Calculated properties

rutile SnO2 (P4_2/mnm), substitutional Ru on the Sn site (Ru_{Sn}), charge +1, spin 3/2, about D2h symmetry, nucleus: Sn with 6 O at 2.06 to 2.13 Å, 3.74 Å from the atom with the most spin, mean of 4 alike by PBEsol on HSE06 geometries (remark: the isotropic part lacks core polarization) => isotropic ¹¹⁹Sn hyperfine coupling a -12.4 MHz, axial ¹¹⁹Sn hyperfine coupling b (A∥ = a + 2b) -1.42 MHz